According to HSE06 on r2SCAN geometries, an O atom (bonded to 1 Ga and 3 Zn; to 1 Ga and 2 Zn without the defect; 2.20 Å from the defect) at an O vacancy (charge +2; the missing O was bonded to 2 In and 2 Zn; nearest metals Zn at 2.0 Å, In at 2.2 Å, In at 2.5 Å, Zn at 2.6 Å and Ga at 3.1 Å) in InGaZnO4 with an amorphous structure (remark: such values missed their lab check; a learned potential made the glass; includes a lasting rearrangement of the glass) has an oxygen-17 quadrupolar coupling C_Q of 1.88 MHz.